Simulation summary

## CdS$_{2}$Sn (R3m)
optB86b-vdW+U results
hole conductivity effective mass (directional harmonic mean): 0.894 mₑ

## ordered Mg$_{0.125}$Zn$_{0.875}$O (Amm2)
PBEsol results
hole conductivity effective mass (directional harmonic mean): 0.481 mₑ

## ordered ZnSe$_{0.4}$Te$_{0.6}$ (I$\bar{4}$m2)
mBJ results
hole conductivity effective mass (directional harmonic mean): 0.351 mₑ

## MgCrO$_{4}$ (magnesium chromate) (I4$_{1}$/amd)
PBEsol results
hole conductivity effective mass (directional harmonic mean): 3.548 mₑ